First-principles data

Q: What does PBEsol give for AgMoP2Se6 (space group C2, monoclinic)?
A: The largest on-site spin moment is 2.059 Bohr magnetons.

Task: estimate the SevenNet-0 (machine-learned potential) result for ordered Sn0.125Si0.375Ge0.5 (space group P3m1, trigonal).
Answer: mean atomic volume 23.6 Å^3/atom

Task: estimate the r2SCAN+D3(BJ) result for ordered AlP0.75As0.25 (space group R3m, rhombohedral) (sheared by +6.75% between the [1-100] and [0001] axes).
Answer: conduction-band effective mass 0.33 m_e

Task: estimate the HSE06@PBE result for ZnAl2P2I2 (space group C2, monoclinic) (+2% (001) biaxial strain).
Answer: theoretical minimum direct energy gap 2.154 eV

Task: estimate the vdW-DF-C09 result for Sr2MgWSe6 (space group I4/m, tetragonal).
Answer: theoretical band gap 0.00 eV

Q: What does LDA give for cadmium monoxide (space group P4/nmm, tetragonal)?
A: The lowest ω_opt(Γ) (< 0 if imaginary) is -210.4 1/cm.

Task: estimate the PBE result for SnSiO4 (space group C2).
Answer: conduction-band effective mass 0.65 m_e

Experimentally, NbS2 (phase not stated) has a formation enthalpy of -356 kJ/mol, or -1.23 eV/atom (298.15 K).
Task: estimate the PET-OMAD-S (machine-learned potential) result for niobium(IV) sulfide (space group P42/mnm, tetragonal).
Answer: formation energy -0.97 eV atom⁻¹